HSE06+BSE gives Ba2AlTaO6 [Fm-3m, #225] a binding energy of the lowest direct exciton of 0.960 eV and a refractive index at 589 nm with excitons of 2.135.
EAM (force field) gives L12 PdCu3 [Pm-3m, #221] (-1.5% strain applied along the [110] axis) an energy relative to the unstrained cell of 0.855 meV/atom and a uniaxial stress, positive in tension of -1.544 GPa.
DFT-PBEsol predicts that Rb2ZnH4 [I4/mmm, #139] has a bulk modulus of 20 GPa.
DFT-r2SCAN gives Ti3TaC3 [Cmcm, #63] a density of 7.362 g/cm³, a mean distance to the nearest neighbour of 2.117 Å, a lattice constant a of 8.712 Å, a lattice constant b of 8.630 Å, a lattice constant c of 4.327 Å and a mean distance from the Ta site to its 3 nearest neighbours of 2.170 Å.